Simulation summary

1. KNaTl2Cl8 (No. 82): r2SCAN+rVV10 mean Bader charge (K) 0.86 e, mean Bader charge (Na) 0.91 e, mean Bader charge (Tl) 1.37 e, mean Bader charge (Cl) -0.56 e
2. RhPdCuIn (No. 216): r²SCAN bulk modulus 172 GPa
3. LaN2 (No. 15): r²SCAN mean Bader basin volume (La) 19.2 Å³, mean Bader basin volume (N) 12.4 Å³
4. NbPt8 (No. 139): r²SCAN wavelength (dip in reflectance) 600 nm, reflectance (dip in reflectance) 63 %
5. Ge5SbTe4 (No. 139): r2SCAN+rVV10 width of hyperbolic range 0.00 eV, mean interband ε2 from 800 to 2500 nm 101
6. CaMgPd2Al2 (No. 164): r²SCAN wavelength (dip in reflectance) 450 nm, reflectance (dip in reflectance) 31 %
7. Cu3(SeO3)2Cl2 (No. 12): r2SCAN+rVV10 shifted to the HSE06 gap refractive index at 589 nm (at 55° from a) 1.84, refractive index at 589 nm (at 34° from c) 2.19, refractive index at 589 nm (along b) 2.24
8. MnPdRhO6 (No. 163): r²SCAN states at the Fermi level 0.29 per eV per atom